DFT (PBEsol) predicts that the (11-20) facet of hexagonal molybdenum phosphide (MoP) [P-6m2, hexagonal] (4.9 Å thin film) has a density of states within about 0.2 eV of the Fermi level of 0.399 states/eV per atom.